Calculated properties

gaseous PO2I, name: iododioxophosphorus | binary-encounter-Bethe (BEB) theory on G0W0 levels//ωB97X-D3(BJ) (remark: not checked against measurements) | total ionisation cross section σ_ion for 12 eV electrons 0.177 Å² | total ionisation cross section σ_ion for 15 eV electrons 1.28 Å² | total ionisation cross section σ_ion for 20 eV electrons 3.59 Å² | total ionisation cross section σ_ion for 30 eV electrons 6.84 Å² | total ionisation cross section σ_ion for 50 eV electrons 9.53 Å² | total ionisation cross section σ_ion for 70 eV electrons 10.1 Å²
gaseous P(NCO)3, name: tris(isocyanato)phosphine | binary-encounter-Bethe (BEB) theory on G0W0 levels//ωB97X-D3(BJ) (remark: not checked against measurements) | total ionisation cross section σ_ion for 12 eV electrons 0.276 Å² | total ionisation cross section σ_ion for 15 eV electrons 1.42 Å² | total ionisation cross section σ_ion for 20 eV electrons 4.20 Å² | total ionisation cross section σ_ion for 30 eV electrons 9.29 Å² | total ionisation cross section σ_ion for 50 eV electrons 14.3 Å² | total ionisation cross section σ_ion for 70 eV electrons 15.9 Å²
gaseous CoH2F, name: fluorodihydridocobalt | binary-encounter-Bethe (BEB) theory on Hartree-Fock orbitals with an ωB97M-V threshold (remark: not checked against measurements; its ionization threshold is unsure; a ground state's spin is unsure; a species has a lower, rearranged form) | total ionisation cross section σ_ion for 12 eV electrons 0.0626 Å² | total ionisation cross section σ_ion for 15 eV electrons 0.337 Å²
gaseous InF, name: indium monofluoride | binary-encounter-Bethe (BEB) theory on G0W0 levels//ωB97X-D3(BJ) (remark: not checked against measurements) | total ionisation cross section σ_ion for 12 eV electrons 0.246 Å² | total ionisation cross section σ_ion for 15 eV electrons 0.843 Å² | total ionisation cross section σ_ion for 20 eV electrons 1.87 Å² | total ionisation cross section σ_ion for 30 eV electrons 3.32 Å² | total ionisation cross section σ_ion for 50 eV electrons 4.88 Å² | total ionisation cross section σ_ion for 70 eV electrons 5.43 Å²
gaseous MeOH, name: methanol | binary-encounter-Bethe (BEB) theory on G0W0 levels//ωB97X-D3(BJ) (remark: not checked against measurements) | total ionisation cross section σ_ion for 12 eV electrons 0.0574 Å² | total ionisation cross section σ_ion for 15 eV electrons 0.387 Å² | total ionisation cross section σ_ion for 20 eV electrons 1.38 Å² | total ionisation cross section σ_ion for 30 eV electrons 3.05 Å² | total ionisation cross section σ_ion for 50 eV electrons 4.62 Å² | total ionisation cross section σ_ion for 70 eV electrons 5.08 Å²
gaseous Mg(OAc)2, name: bis(acetato)magnesium | binary-encounter-Bethe (BEB) theory on Hartree-Fock orbitals with an ωB97M-V threshold (remark: not checked against measurements) | total ionisation cross section σ_ion for 12 eV electrons 0.126 Å² | total ionisation cross section σ_ion for 15 eV electrons 0.949 Å²